{"compound": "gas-phase ion-pair formation e⁻ + WCp2H → WCp2⁺ + H⁻ + e⁻", "method": "B2GP-PLYP-D3(BJ)//ωB97X-D3(BJ)", "remark": "not checked against measurements", "minimum energy thermochemically required for the reaction at 0 K [eV]": 8.40}
{"compound": "W5Si3", "space_group": "I4/mcm", "system": "randomly placed W atoms on Si sites, 6.2 per 100 lattice sites, or 17% of the Si sites", "method": "r2SCAN on PBEsol geometries", "approximate relative contribution of silicon to the PDOS at EF [%]": 1, "approximate relative contribution of tungsten to the PDOS at EF [%]": 99}
{"compound": "clean Cu(111) surface", "system": "reaction Ta(NMe2)5 → C10H29N5Ta* + H* (by C-H scission; Ta(NMe2)5 = pentakis(dimethylamido)tantalum) at a full inhibitor layer of acetylacetone (enol) (bound by Hacac → C5H7O2* + ½ H2; 2.7 per nm²), supercell area 1.48 nm², p_gas = 10 Pa", "method": "transition-state theory on optB88-vdW//r2SCAN+rVV10", "remark": "not checked against measurements; an unconfirmed saddle; the inhibitors move aside, over an unknown barrier; with estimated vibrations", "activation energy for reaction out of the adsorbed state from the Arrhenius equation at 250 °C [eV]": 1.24, "common logarithm of the forward reaction rate coefficient (per second, from the adsorbed state) at 250 °C": 2.1, "lg of the reactive collision probability at the surface at 250 °C": -10.1}
{"compound": "Si(001)-(2×1) with all other surface sites capped by H", "system": "reaction Si3H8(g) → Si2H5* + SiH3* (dissociative adsorption) at the two atoms of one dimer (bare Ge and bare Ge), 2.36 nm² slab cell", "method": "HSE06-D3(BJ)//r2SCAN+rVV10", "remark": "not checked against measurements", "adsorption energy prior to reaction, negative for binding [eV]": -0.78, "reaction energy with the separated reactants as the zero of energy, to the product [eV]": -2.57}
{"compound": "wurtzite Al0.75Sc0.25N doped with 12.5% In on the cation sites", "system": "no applied stress, one quasirandom Al30Sc12In6N48 supercell, single-domain homogeneous reversal by way of the h-BN-type structure", "method": "DFT-LDA", "remark": "not checked against measurements", "switching barrier Eb [meV per formula unit]": 120.9, "relative energy of the reversed state (initial state = 0, dopants not redistributed) [meV per formula unit]": 6.6, "Ps along c (ΔP/2) [μC/cm²]": 117.3}
{"compound": "GaN(0001) with 75% of the surface Ga atoms terminated by OH and 25% by H2O, after adsorption of 5.7 HCl/nm²", "system": "lateral cell area of 1.05 nm²", "method": "r2SCAN+rVV10", "remark": "a rebuilt layer, which a real surface needn't reach; from a provisional projection; the polar slab has an unscreened field; the starting surface has a lower form", "⟨ICOHP⟩ of H–N bonds, added H bound to 1 N [eV]": -8.96, "mean hydrogen–nitrogen bond order (ICOBI) for added hydrogen bound to 1 N": 0.81}
{"compound": "isolated Si⁰–Kr⁰ atom pair", "system": "lowest potential curve found, separated-atom asymptote set to zero", "method": "scalar-relativistic Hartree-Fock", "remark": "not checked against measurements", "interaction energy ΔE_int at 0.5 Å [eV]": 1052.6, "interaction energy ΔE_int at 0.6 Å [eV]": 596.6, "interaction energy ΔE_int at 0.7 Å [eV]": 357.2, "interaction energy ΔE_int at 0.8 Å [eV]": 230.0, "interaction energy ΔE_int at 0.9 Å [eV]": 156.1, "interaction energy ΔE_int at 1 Å [eV]": 108.7}
{"compound": "SiGe (F-43m) with a substitutional gallium concentration of 1.5×10²¹ cm⁻³ (6.25% of the silicon sublattice)", "system": "chemically ordered alloy, periodic neutral impurities, r2SCAN lattice of the undoped host, spin-orbit coupling neglected", "method": "DFT (r2SCAN)", "remark": "not checked against measurements", "εv − εF [eV]": 0.425, "CBM position above EF [eV]": 1.118}